Computed values

[DFT-r2SCAN] La2C2N4O (#15), point defect Ca_La, site fraction 1/8: lattice parameter along the a axis = 13.45 Å, cell parameter along the b axis = 6.246 Å, c = 6.104 Å, average bond length at the dopant site (8 nearest neighbors) = 2.637 Å, change in cell volume per atom = -0.760 %
[DFT-r2SCAN] Hf6TiN7 (#166): lattice parameter along the a axis = 3.178 Å, c = 54.32 Å
[DFT-r2SCAN] ScZnIn (P31m): lattice parameter along the a axis = 7.630 Å, c = 3.513 Å
[DFT-HSE06] Y3GaS6 (#36): lattice parameter along the a axis = 10.67 Å, cell parameter along the b axis = 13.28 Å, c = 6.445 Å